According to TASK, Ga2In2PAs3 in Pmm2 has a m_e* of 0.07 m₀.